Within B3LYP-D4/C-PCM with no outer waters, [Cu(C3H3NS)(H2O)3]+ (solvent: water) (distorted tetrahedral, singlet, ligand bound by 1 ring N; ligand, in any protonation state: thiazole) is found to have a length of the bond between Cu and the ring N of the ligand of 1.952 angstrom, a shortest Cu–O(aqua) bond length of 2.165 angstrom and a maximum Cu–O(water) bond length of 2.272 angstrom.
aqueous [Cu(C6H5N3)(H2O)5]²⁺ (octahedral, doublet, ligand bound by 1 ring N, protonated at ring N; ligand, in any protonation state: benzotriazole) was studied in B3LYP-D4/C-PCM with no outer waters (remark: a structure keeps a stray imaginary mode), where its length of the bond between Cu and the ring N of the ligand equals 1.978 angstrom, its shortest Cu–O(aqua) bond length equals 2.015 angstrom and its maximum Cu–O(water) bond length equals 2.329 angstrom.
Within B3LYP-D4/C-PCM with no outer waters, aqueous [Cu(C3H4N2)2]⁺ (linear, singlet, ligand bound by 2 ring N, protonated at ring N ×2; ligand, in any protonation state: imidazole) is found to have a length of the bond between Cu and the ring N of the ligand of 1.889 angstrom.
Within B3LYP-D4/C-PCM with no outer waters, the neutral complex [Cu(CH2N5)(H2O)] in water (linear, singlet, ligand bound by 1 ring N; ligand, in any protonation state: 5-aminotetrazolate) is found to have a length of the bond between Cu and the ring N of the ligand of 1.872 angstrom and a Cu–OH2 bond length of 1.920 angstrom.
aqueous [Cu(C2H3N3)2]⁺ (linear, singlet, ligand bound by 2 ring N, protonated at ring N ×2; ligand, in any protonation state: 1,2,4-triazole) was studied in B3LYP-D4/C-PCM with no outer waters, where its length of the bond between Cu and the ring N of the ligand equals 1.894 angstrom.